Simulation summary

[DFT-r2SCAN] 3C-carborundum in F4̄3m, #216, Cu incorporated on the Si sublattice (Cu_Si), neutral defect with 3 unpaired electrons: Cu off-site displacement Δr = 0.00 Å
[DFT-r2SCAN] gallium monophosphide, Cu incorporated on the Ga sublattice (Cu_Ga), q = -2: Cu off-site displacement Δr = 0.00 Å